First-principles data

LDA predicts that the neutral Cu vacancy (VCu) (7-fold site) in ordered YCuGe₀.₅Sn₀.₅ in #156 (24-atom supercell) has a DOS near EF (about ±0.4 eV) of 0.296 states/eV per atom.
r²SCAN gives Mo1 Ta1 (110) in #47 (slab thickness = 11.7 Å) a surface energy of 3.15 J/m2.
r2SCAN+rVV10 predicts that Hf5 Sn4 in #193 has a DOS near EF (about ±0.4 eV) of 0.476 states/eV per atom.
r²SCAN gives Ti6CrGa5 in Immm a cell volume per atom of 15.2 Å3/atom.
HSE06 gives Pb substituting for Ti (14-fold site) in Ti in P6/mmm (1 in 36) (remark: doubtful: the average over energy may be far from the value at the Fermi level itself, and can even change the other way) a DOS near EF (about ±0.4 eV) of 0.641 states/eV per atom.
PBEsol predicts that Sc2Rh3Sn2 in R3m has a DOS near EF (about ±0.4 eV) of 0.438 states/eV per atom.
MS-PBEl gives the (11-20) surface of Au2AgInSb in P3m1 (6.4 Å film) an E_vac − EF of 4.45 eV.
LDA predicts that the (10-10) surface of Ti6In2N in P-3m1 (5.1 Å film) has a DOS near EF (about ±0.2 eV) of 1.817 states/eV per atom.
r2SCAN+rVV10 predicts that a Mn-for-Co substitution (MnCo) in double perovskite Sr₂CoTeO₆ (on 1 of 4 sublattice sites) has a theoretical widest band gap in the vicinity of the Fermi level of 1.006 eV and a theoretical HOMO-LUMO gap of 1.006 eV.
PBEsol predicts that a Re-for-Ta substitution (ReTa) in wolframite-type ScTaO₄ (on 1 of 4 sublattice sites) has a total spin moment per cell of 2 Bohr magnetons.
rVV10 gives a free-standing 2D crystal of Bi2 In3 Sb1 Te9 in #8 (2-layer slab) an ionization potential (IP) of 5.33 eV.
PBEsol gives a neutral Bi-on-S antisite (BiS) in Bi1 K1 S1 Te1 in #160 (28-atom supercell) a total spin moment per cell of 0.932 Bohr magnetons and a maximum spin magnetic moment on a single atom of 0.261 Bohr magnetons.
r²SCAN predicts that B2 Co1 Cr2 (101) in #127 (slab thickness = 5.2 Å) has a surface energy of 3.37 J/m2.
r²SCAN predicts that A-site-ordered perovskite YMn₃Al₄O₁₂ (remark: not the ground state) has a heat of formation of -2.94 eV atom⁻¹.
HSEsol gives an Ag-for-Rh substitution (AgRh) in Al1 Pd1 Rh1 Zn1 in #99 (on 1 of 8 sublattice sites) a DOS near EF (about ±0.4 eV) of 0.262 states/eV per atom.
SCAN predicts that the neutral Al vacancy (VAl) (site 2 of 6) in Al6 In1 N8 Y1 in #6 (32-atom supercell) has a total spin moment per cell of 3 Bohr magnetons and a maximum spin magnetic moment on a single atom of 0.539 Bohr magnetons.